| compound | symmetry | system | functional | result |
|---|---|---|---|---|
| BaFeS2O8 | P-3m1 | -1.5% uniaxial strain along [0001] | r2SCAN0 | net magnetization 0.33 Bohr magnetons per atom |
| BiGe2O3 | C2/m | - | rev-vdW-DF2 | formation energy from the elements -1.15 eV per atom |